Compound	Symmetry	Case	Theory	Remark	Average volume per atom [Å^3/atom]
PdO2	P42/mnm	at 4 GPa	PBE	-	11.0
gallium aluminum phosphide (Ga3AlP4)	P3m1	-1% [0001] uniaxial strain	rSCAN	-	20.4
magnesium zinc oxide (MgZn4O5)	R3m	under biaxial strain of +4.5% in the (0001) plane	rigid-ion Morse (force field)	-	12.3
manganese zinc sulfide (Mn2ZnS3)	Immm	+3% [001] uniaxial strain	MACE-MPA-0 (machine-learned potential)	not the ground state	17.4